[r2SCAN] Sc4Mo2C3S3 (C2/c): mean atoms-in-molecules (AIM) charge on Sc = 1.71 e, mean atoms-in-molecules (AIM) charge on Mo = 1.25 e, mean atoms-in-molecules (AIM) charge on C = -1.83 e, mean atoms-in-molecules (AIM) charge on S = -1.28 e
[r2SCAN] Sr₂Rh₄Sn₃ (Cmce): mean atoms-in-molecules (AIM) charge on Sr = 1.33 e, mean atoms-in-molecules (AIM) charge on Rh = -0.85 e, mean atoms-in-molecules (AIM) charge on Sn = 0.25 e
[r2SCAN] Ca₂Ni₄Ge₃ (Cmce): mean atoms-in-molecules (AIM) charge on Ca = 1.32 e, mean atoms-in-molecules (AIM) charge on Ni = -0.38 e, mean atoms-in-molecules (AIM) charge on Ge = -0.37 e
[r2SCAN] Hf₂Ni₃ (I4/mmm): mean atoms-in-molecules (AIM) charge on Hf = 1.48 e, mean atoms-in-molecules (AIM) charge on Ni = -0.99 e
[r2SCAN] HfH2S (R3m): mean atoms-in-molecules (AIM) charge on Hf = 2.15 e, mean atoms-in-molecules (AIM) charge on H = -0.53 e, mean atoms-in-molecules (AIM) charge on S = -1.09 e
[r2SCAN] ScPd₃Pt (C2/m): mean atoms-in-molecules (AIM) charge on Sc = 1.65 e, mean atoms-in-molecules (AIM) charge on Pd = -0.33 e, mean atoms-in-molecules (AIM) charge on Pt = -0.67 e
[r2SCAN+rVV10] La₂Te₃ (R3̄c): mean atoms-in-molecules (AIM) charge on La = 1.78 e, mean atoms-in-molecules (AIM) charge on Te = -1.19 e
[r2SCAN] Nb2VC2 (C2/m): mean atoms-in-molecules (AIM) charge on Nb = 1.43 e, mean atoms-in-molecules (AIM) charge on V = 0.93 e, mean atoms-in-molecules (AIM) charge on C = -1.89 e